First-principles data

At the r2SCAN-D4//ωB97X-D3(BJ) level, the gas-phase dissociation AsEt → As + C2H5 (remark: not checked against measurements) shows a BDE at 0 K of 2.17 eV. According to B2GP-PLYP-D3(BJ)//ωB97X-D3(BJ), the splitting of a free SiFClI molecule into neutral SiClI and F fragments (remark: not checked against measurements) has a BDE at 0 K of 4.69 eV. According to B2GP-PLYP-D3(BJ)//ωB97X-D3(BJ), the gas-phase dissociation CoCl2(tmeda) → CoCl2 + tmeda (tmeda: tetramethylethylenediamine) (remark: not checked against measurements) has a BDE at 0 K of 2.40 eV. At the PBE0-D3(BJ)//ωB97X-D3(BJ) level, the gas-phase dissociation VO(OMe)2 → VO(OMe) + OCH3 (remark: not checked against measurements) shows a BDE at 0 K of 4.11 eV. At the r2SCAN-D4//ωB97X-D3(BJ) level, the gas-phase dissociation GaMe(NH3) → Ga(NH3) + CH3 (remark: not checked against measurements) shows a BDE at 0 K of 2.43 eV. According to r2SCAN-D4//ωB97X-D3(BJ), the gas-phase dissociation InF2(NH2) → InF(NH2) + F (remark: not checked against measurements) has a BDE at 0 K of 4.52 eV. According to B2GP-PLYP-D3(BJ)//ωB97X-D3(BJ), the gas-phase dissociation ZnEtF → ZnEt + F (remark: not checked against measurements) has a BDE at 0 K of 5.45 eV. At the CCSD(T)//ωB97X-D3(BJ) level, the gas-phase dissociation SiMe2(SiMe3) → SiMe(SiMe3) + CH3 (remark: not checked against measurements) shows a BDE at 0 K of 2.88 eV.